First-principles data

SrAuSe2 in No. 12 was studied in r²SCAN+rVV10 (remark: doubtful: the cells may differ in a second way, such as a distortion that only some of them made, so their differences needn't come from the stated change), where its average DOS within approximately ±0.2 eV of the Fermi level equals 0.859 states/eV per atom and its mean Fermi velocity ⟨vF⟩ equals 2.494 10⁵ m/s.

Within HSE06, Cu2AgSb in P4/mmm is found to have an average DOS within approximately ±0.2 eV of the Fermi level of 0.240 states/eV per atom.

Within r²SCAN, WSnS3Se in No. 6 is found to have an average DOS within approximately ±0.2 eV of the Fermi level of 0.230 states/eV per atom.

Within WC, IrGe in Pnma is found to have an average DOS within approximately ±0.2 eV of the Fermi level of 0.568 states/eV per atom.